DFT results

At the r2SCAN level, intermetallic Ca2PtAu [Amm2] shows a net magnetic moment of 0.00 μB per atom.
According to HSE06, BaSr3S2F4 [Pm] has a net magnetic moment of 0.00 μB per atom.
According to r2SCAN, cesium sodium iron arsenide (CsNa2FeAs2) [C2/m] has a net magnetic moment of 0.00 μB per atom.
At the r2SCAN+rVV10 level, CuFeSiO4 [I-4] shows a net magnetic moment of 0.00 μB per atom.
At the r2SCAN level, scandium rhenium silicide (ScRe2Si2) [Pmmn] shows a density of 9.77 g/cm³, a cohesive energy of 5.90 eV/atom and a states at Fermi level of 0.537 per eV per atom.
At the r2SCAN level, Cr5BS8 [F-43m] shows a volume of 16.7 Å³ per atom.
According to r2SCAN, palladium lead selenide (Pd3Pb2Se2) [R-3m] has a formation energy of -0.46 eV per atom.
According to r2SCAN+rVV10, barium magnesium mercury arsenide (BaMgHgAs2) [Pnma] has a volume of 26.4 Å³ per atom.